compound & system & theory & average displacement of the anions with respect to the cations [Å] & effective charge per anion over the polarisation reversal path [e] \\
\hline
orthorhombic Pca2_1 HfO$_2$:Zr with Zr on 25% of cation sites and the dopants put into adjacent cation planes in turn, the planes normal to the polar phase's c axis & uniform switching with interconversion of polar and spacer layers, Hf$_{24}$Zr$_8$O$_{64}$ supercell, no external stress & r2SCAN+rVV10 & 0.572 & -1.95 \\